When Ga2BiSb [P-4m2, no. 115] (P-4m2-type order, 67% pairs of dissimilar atoms) is calculated with HSE06 (remark: doubtful: it includes the strain energy of another functional's geometry), the configurational energy relative to the ordered P-4m2 structure containing 17% unlike pairs is 0.217 meV atom⁻¹.